Computed values

## Co2NiSi6 (I4/mmm), (100) surface, 7.5 Å film
DFT (PBE) results
remark: doubtful: it includes the strain energy of another functional's geometry
surface energy: 1.55 J/m2

## tetragonal AlSc<sub>4</sub>N<sub>5</sub> (aluminum scandium nitride) (I4/m, no. 87), S<sub>N</sub> defect (next to 2 Al and 4 Sc), substitution level 1/15
r2SCAN meta-GGA results
computed widest gap near the Fermi level: 0.709 eV
computed gap between filled and empty levels: 0.000 eV

## monoclinic Cd2 Se1 Te4 Zn3 (Cm, no. 8), neutral Zn<sub>Te</sub> defect (site 4 of 4), calculated in a cell of 30 atoms
HSE03 results
computed widest gap near the Fermi level: 0.715 eV
computed gap between filled and empty levels: 0.000 eV

## rhombohedral As1 Sb3 Se3 (R3m, no. 160), neutral Se<sub>Sb</sub> defect, calculated in a cell of 28 atoms
PBEsol+D3(BJ) results
computed widest gap near the Fermi level: 0.660 eV
computed gap between filled and empty levels: 0.000 eV

## cubic AlIn<sub>3</sub>As<sub>4</sub> (aluminum indium arsenide) (P-43m, no. 215), Cd<sub>Al</sub> defect, substitution level 1/4
DFT (PBE) results
lattice constant a: 6.093 Å
mean distance from the doped site to its 4 nearest neighbours: 2.661 Å
change in volume per atom: 1.380 %

## orthorhombic Al1 In1 P1 Sb1 (Pmm2, no. 25), neutral In<sub>Sb</sub> defect, calculated in a cell of 32 atoms
revTPSS results
computed gap between filled and empty levels: 0.027 eV

## monoclinic C1 Ge3 Si3 Sn1 (Cm, no. 8)
r2SCAN meta-GGA results
remark: doubtful: the cell and its end members may not have kept one structure
energy of mixing from SnSi3Ge4 and SnSi3C4 in the Cm structure: 130.1 meV/atom

## WO3 (P4/nmm), under -1% of biaxial strain in the (001) plane
DFT (PBE) results
computed widest gap near the Fermi level: 0.624 eV
computed gap between filled and empty levels: 0.624 eV
experimental value: WO3 (P21/c): band gap = 2.8 eV (n-type)

## orthorhombic intermetallic LiMg<sub>14</sub>Zr (Amm2, no. 38), neutral V<sub>Mg</sub> defect (site 1 of 7), calculated in a cell of 32 atoms
r2SCAN meta-GGA results
mean outward shift of the defect site's first shell of neighbours: -0.023 Å
largest shift of a host atom: 0.045 Å

## trigonal Cd2 Se1 Te1 (P3m1, no. 156), As<sub>Te</sub> defect, substitution level 1/9
r2SCAN meta-GGA results
remark: doubtful: it includes the strain energy of another functional's geometry
substitution energy: 1.52 eV

## orthorhombic TiTaSi<sub>4</sub> (titanium tantalum silicide) (Amm2, no. 38), neutral H<sub>i</sub> defect, calculated in a cell of 30 atoms
r2SCAN meta-GGA results
density of states within about 0.4 eV of the Fermi level: 0.391 states/eV per atom

## TiO2, (001) film, about 9 Å thick
DFT (PBEsol) results
ionization energy: 6.65 eV